silylated SiO₂ (α-cristobalite, (101) face) with 2.4 –OSi(CH₃)₃ and 2.4 residual OH per nm², surface C atom (bonded to 3 H, and to F of the adsorbate; 0.9 Å below the adsorbate-free surface's top heavy atom) beside reacted XeF2 (split into Xe (with no bond to the surface), F (on Si) and CH3F (with CH3 from the slab, with no bond to the surface)), coverage 0.61 × 10¹⁴ cm⁻²
functional: r²SCAN on r²SCAN+rVV10 geometries
remark: one of several forms of this termination; other products may be lower
Bader effective charge of carbon in the ground state: 0.50 e
Bader charge on C in the core-hole state, including the charge of the hole: -0.47 e

pristine (1̄11) facet of m-HfO₂, C atom (bonded to O and 2 C, and to O of the surface) of intact adsorbed hexafluoroacetylacetone (enol), coverage 0.76 × 10¹⁴ cm⁻²
functional: r²SCAN on r²SCAN+rVV10 geometries
remark: at best metastable, as a reacted form is lower
Bader effective charge of carbon in the ground state: 1.10 e
Bader charge on C in the core-hole state, including the charge of the hole: -0.01 e
extra electrons in the adsorbate's Bader volumes with the core hole relative to the ground state (overestimate of charge transfer): 0.66

bare α-Al2O3(0001), C atom (bonded to N and 2 C; C-N 1.35 Å, C-C 1.40 to 1.41 Å) of intact adsorbed benzotriazole, coverage 0.73 per nm²
functional: r²SCAN on r²SCAN+rVV10 geometries
Bader effective charge of carbon in the ground state: 0.31 e
Bader charge on C in the core-hole state, including the charge of the hole: -0.77 e
extra electrons in the adsorbate's Bader volumes with the core hole relative to the ground state (overestimate of charge transfer): 0.10

bare Ir(111) slab, C atom (bonded to F, and to 3 Ir of the surface) of intact adsorbed CF, coverage 0.98 × 10¹⁴ cm⁻²
functional: r²SCAN on r²SCAN+rVV10 geometries
Bader effective charge of carbon in the ground state: 0.33 e
Bader charge on C in the core-hole state, including the charge of the hole: -0.23 e
extra electrons in the adsorbate's Bader volumes with the core hole relative to the ground state (overestimate of charge transfer): 1.27

bare Mo(110) slab, C atom (in C6H18N3Ti; bonded to 3 H and N; C-N 1.44 Å) of the adsorbed product of the step Ti(NMe2)4 → Ti(NMe2)3* + NMe2*, coverage 0.89 × 10¹⁴ cm⁻²
functional: r²SCAN on r²SCAN+rVV10 geometries
remark: the product may have lower forms
Bader effective charge of carbon in the ground state: 0.43 e

bare Rh(111), C atom (bonded to 3 H and N, and to Rh of the surface) of intact adsorbed Ta(NMe2)5, coverage 1.01 per nm²
functional: r²SCAN on r²SCAN+rVV10 geometries
remark: at best metastable, as a reacted form is lower
Bader effective charge of carbon in the ground state: 0.23 e
Bader charge on C in the core-hole state, including the charge of the hole: -0.80 e
extra electrons in the adsorbate's Bader volumes with the core hole relative to the ground state (overestimate of charge transfer): 0.64

Ru(0001) with one hcp-bound O atom per four top-layer Ru atoms (2×2 periodicity), C atom (in C6H18N3Si; bonded to 3 H and N; one of 6 alike) of reacted SiH(NMe2)3 (split into C6H18N3Si (on O) and H (on Ru)), coverage 0.99 × 10¹⁴ cm⁻²
functional: r²SCAN on r²SCAN+rVV10 geometries
remark: other products may be lower; the hole is probably overscreened in this small cell
Bader charge on C in the core-hole state, including the charge of the hole: -0.75 e
extra electrons in the adsorbate's Bader volumes with the core hole relative to the ground state (overestimate of charge transfer): 0.39

H/Si(111) (1 ML, one H on each top Si), C atom (in C2H5; bonded to 3 H and C) of reacted C2H4 (turned into C2H5 (with H from the slab, on Si)), coverage 0.87 × 10¹⁴ cm⁻²
functional: r²SCAN on r²SCAN+rVV10 geometries
remark: other products may be lower
Bader effective charge of carbon in the ground state: 0.00 e
Bader charge on C in the core-hole state, including the charge of the hole: -1.12 e
extra electrons in the adsorbate's Bader volumes with the core hole relative to the ground state (overestimate of charge transfer): 0.19

clean β-Si₃N₄(0001) surface, C atom (bonded to H and 2 C, and to Si of the surface; C-C 1.47 to 1.57 Å, C-surface Si 1.95 Å) of intact adsorbed aniline, coverage 0.67 × 10¹⁴ cm⁻²
functional: r²SCAN on r²SCAN+rVV10 geometries
remark: the surface is metastable, as it has a lower form
Bader effective charge of carbon in the ground state: -0.56 e
Bader charge on C in the core-hole state, including the charge of the hole: -1.32 e
extra electrons in the adsorbate's Bader volumes with the core hole relative to the ground state (overestimate of charge transfer): 0.42

bare W(110), C atom (in CH3In; bonded to 3 H and In) of reacted InMe3 (split into CH3In (on W) and 2 × CH3 (on W)), coverage 0.88 per nm²
functional: r²SCAN on r²SCAN+rVV10 geometries
remark: other products may be lower
Bader effective charge of carbon in the ground state: -0.35 e

gaseous trifluoroacetic acid (CF3COOH), C atom (bonded to 3 F and C), one molecule in free space
functional: r²SCAN on r²SCAN+rVV10 geometries
Bader effective charge of carbon in the ground state: 1.92 e
Bader charge on C in the core-hole state, including the charge of the hole: 0.94 e

amorphous InGaZnO4 with 6.9 OH per nm², C atom (bonded to 2 C and N) of intact adsorbed aniline, coverage 0.86 per nm²
functional: r²SCAN on r²SCAN+rVV10 geometries
remark: one small patch, and a learned potential made the glass; the surface is metastable, as it has a lower form
Bader effective charge of carbon in the ground state: 0.20 e
Bader charge on C in the core-hole state, including the charge of the hole: -0.88 e
extra electrons in the adsorbate's Bader volumes with the core hole relative to the ground state (overestimate of charge transfer): 0.13